First-principles data

PET-OMAD-S (machine-learned potential) gives Nb3HfSi4 (No. 59) a formation energy per atom of -0.5 eV/atom. DFT (PBEsol) predicts that NiCo3Si4 (No. 146) (+2% equibiaxial strain in (11-20), other strain components zero) has a mean nearest-neighbour (NN) spacing of 2.324 Å, a shortest center-to-vertex distance in the Co coordination polyhedron of 2.309 Å and a longest Co bond length in the first coordination shell of 2.784 Å.